Simulation summary

one He atom on free-standing graphene with a six-atom hole (one ring) whose 6 rim atoms are replaced by O by rev-vdW-DF2 on r2SCAN+rVV10 geometries (remark: r2SCAN+rVV10 missed its lab check on the few such cases measured; partly strain, at r2SCAN+rVV10's lattice constant) -> ΔETS for permeation (vs. free gas) 0.008 eV, activation barrier Ea for the physisorbed species to penetrate the sheet 0.034 eV
W (Im-3m, no. 229), free-standing (110) slab, 0.67 nm thick,, 3 atomic layers thick, top surface covered by an ordered nitrogen overlayer at 7 atoms nm⁻² by PBEsol + non-self-consistent spin-orbit coupling on rescaled r2SCAN geometries -> electronic density of states D(EF) per atom of the conducting material 0.647 states/(eV atom)
beta-Si3N4, C incorporated on the N sublattice, defect charge -1, Cs point symmetry by HSE06 at r2SCAN's lattice -> average C–Si bond length over 3 bonds to the defect C 1.739 Å
the second transition state in the aqueous cleavage of the Zr-O bond of Zr(OH)2F-OZr(OH)3 (a cluster model of ZrO2) by HF2⁻, 3 further explicit waters, etchant at 1 mol/L, a path on which the metal first binds the new group; at this point: Zr-F forms by B3LYP-D4/C-PCM -> Zr–O(leaving group) distance 2.148 Å, magnitude of the imaginary vibrational frequency 97 cm-1, internuclear distance of the nascent Zr–F bond 3.077 Å, ∠(forming bond, bond to LG) 78 degrees
gaseous ZnCl2(CO) by PBE0-D3(BJ) -> electric dipole moment 2.43 D, orbital energy of the HOMO -8.83 eV, calculated ΔE_HOMO-LUMO 6.59 eV, zero-point vibrational energy (ZPVE) 22.8 kJ/mol, standard-state entropy at 298 K 373 J/(mol K), harmonic frequency of the mode with the highest IR intensity 2282 cm-1
zinc blende GeSi (F-43m, no. 216), Pd incorporated on the Si sublattice, ordered approximant, 1×10²⁶ neutral defects/m³ by r2SCAN + T-matrix and Boltzmann transport (remark: this method missed its lab check; rough, as its electronic state depends on the k-points; the real, disordered material conducts heat much less well; rough, as an atom is too loosely held to be harmonic) -> mean phonon-defect scattering rate at 0.5 THz (mass perturbation only) 0.012 ns⁻¹, mean phonon-defect scattering rate at 1 THz (mass perturbation only) 0.22 ns⁻¹, mean phonon-defect scattering rate at 1.5 THz (mass perturbation only) 1.6 ns⁻¹, mean phonon-defect scattering rate at 2 THz (mass perturbation only) 11 ns⁻¹, mean phonon-defect scattering rate at 3 THz (mass perturbation only) 47 ns⁻¹, mean phonon-defect scattering rate at 4 THz (mass perturbation only) 22 ns⁻¹
GaP, W interstitial by HSE06 (remark: a lower state may be missing; this method missed its lab check) -> q_max (stable charge states) 2 e, lowest stable charge state 0.00 e
c-[CCCH(O)CHCH]* → CHCHCCCHO* on Mo(321) by RPBE//rev-vdW-DF2 -> forward activation barrier from the adsorbed reactant 0.44 eV
Zr3Al2 (P42/mnm), r2SCAN structure by r2SCAN + SOC -> vF (Fermi-surface average) 2.45 ×10⁵ m/s
bare Cu2O(111), ordered monolayer of the phosphonic acid C2H7O3P (R-PO(OH)2 → RPO3H* + H*, R = ethyl, H* on a surface anion), 3.23 molecules per nm², 1 per cell by optB88-vdW on rev-vdW-DF2 geometries (remark: not checked against measurements; a non-stoichiometric surface may be more stable; includes a rearrangement of the surface) -> reaction energy per molecule relative to the uncoated surface and gas-phase molecules (negative = favorable) -2.49 eV
gaseous CrCl, name: chromium monochloride by ωB97M-V//ωB97X-D3(BJ) (remark: not checked against measurements; a ground state's spin is unsure) -> adiabatic electron affinity Eea 1.04 eV, first VDE of the corresponding monoanion 1.22 eV
intermediate in the gas-phase ligand metathesis CuCl + AlH(CH3)2 → CuH + Al(CH3)2Cl, singlet state, old and new bonds both present by PBE0-D3(BJ)//ωB97X-D3(BJ) (remark: not checked against measurements) -> H − H(separated reactants) at 298 K -188.6 kJ/mol
amorphous oxide with a metal composition of In:Ga:Zn = 2:1:2, Zn atom (with a share of the trapped electrons; neighbours O at 1.92, 1.97 and 2.08 Å; nearest metal Zn at 2.41 Å; 2.92 Å from the defect) at an O vacancy holding one H (charge -1; as H on metal; the missing O was bonded to 2 In and 2 Zn; nearest metals In at 2.2 Å, In at 2.2 Å, Zn at 2.5 Å, Zn at 2.9 Å and Zn at 3.0 Å) by HSE06 ΔSCF on r2SCAN geometries (remark: not checked against measurements; a learned potential made the glass; it may ionize in a larger cell; metals trap two of the electrons, and in HSE06 such forms are almost never as stable as charge +1; includes a lasting rearrangement of the glass; without the cell's charged background, about 0.2 eV higher per unit of positive charge) -> Zn 2p core-level binding energy shift relative to the Zn average in the defect-free film -0.48 eV
gaseous Fe(CO)3(NH3)⁻, doublet, anion of: amminetricarbonyliron by PBE0-D3(BJ)//ωB97X-D3(BJ) -> ΔEel(doublet → quartet) 0.24 eV
regular Si–Si bond near the Si(001)/SiO2 interface, 0.2 Å into the amorphous SiO2 from interface 2, total charge 0, reaction: Si-Si + H2 → Si-H + H-Si by r2SCAN+rVV10 + transition-state theory with a kT/h prefactor (remark: one path at one site in one model; a route with other bond changes is lower; not checked against measurements) -> log10 of the forward rate constant (s⁻¹) from the ZPE-corrected barrier at 125 °C -16.9, log10 of the forward rate constant (s⁻¹) from the ZPE-corrected barrier at 400 °C -4.5, decadic logarithm of the ZPVE-corrected rate constant of the reverse reaction in s⁻¹ at 125 °C -12.3, decadic logarithm of the ZPVE-corrected rate constant of the reverse reaction in s⁻¹ at 400 °C -1.7
F on O's site in amorphous In-Ga-Zn oxide (In:Ga:Zn = 10:1:1), at an O site originally bonded to In at 2.09 Å, In at 2.15 Å, In at 2.26 Å, In at 2.42 Å by DD-PBE0 (remark: a learned potential made the glass; not checked against measurements; one site in one model) -> energy of reaction of ½F2 with the oxygen vacancy of charge 0 to give a filled site of charge +1 (Fermi level at the bottom of the conduction band, negative if energetically favourable) -4.20 eV, energy of reaction of ½F2 with the oxygen vacancy of charge +2 to give a filled site of charge +1 (Fermi level at the bottom of the conduction band, negative if energetically favourable) -4.58 eV